tetragonal ordered In₀.₂₅Ga₀.₂₅Al₀.₅N (I4̄, No. 82), neutral gallium-site vacancy, supercell size: 40 atoms by PBE → computed widest gap near the Fermi level 1.414 eV, computed gap between filled and empty levels 0.246 eV